Calculated properties

HSE06 on r2SCAN+rVV10 geometries predicts that a free-standing (001) film of 6 cation layers cut from tetragonal (P42/nmc) Hf0.5Zr0.5O2 (indexed on a 3.6 × 3.6 × 5.2 Å cell, Hf and Zr in alternate planes, with 2 HCl taken up on each face per 26 Å² cell) (remark: not checked against measurements; the bare film is only metastable; sensitive to the arrangement of H) has an ionisation energy minus that of the adsorbate-free film (taken from the bulk valence band edge, mean of both sides) of 1.03 eV.